DFT results

With r2SCAN+rVV10 shifted to the HSE06 gap, we obtain for BaPaTaS₆ (No. 163) a theoretical onset–gap separation (E_onset − E_gap) of 0.07 eV, a direct absorption edge (α = 10 μm⁻¹) of 2.82 eV, a direct absorption coefficient at 589 nm of 0.00 per μm and an ideal PCE at 0.5 μm absorber thickness (direct transitions only) of 11.7 %.
Calculations on CsAgScTe3 (P21/m) with r2SCAN+rVV10 yield a Te 5s electron count per atom (filled states) of 1.8, an occupied Te 5s band center relative to the Fermi level of -10.48 eV, a Te 5p electron count per atom (filled states) of 4.7 and an occupied Te 5p band center relative to the Fermi level of -1.78 eV.
With r2SCAN meta-GGA, we obtain for Ca₂Pd₃Si₂ (No. 12) an unscreened intraband plasma energy of 3.59 eV, a lowest of the three principal unscreened plasma energies of 1.15 eV, a lowest bulk plasmon energy of 14.49 eV, a −ε_1/ε_2 at 633 nm of 0.39, a solar absorptance α_s (opaque) of 43 % and a visible light transmission (VLT) through a 10 nm film of 42 %.
Calculations on Zn₂FeCr₃O₈ (No. 166) with r2SCAN+U yield an effective mass of conduction electrons within the a–b plane of 20 mₑ.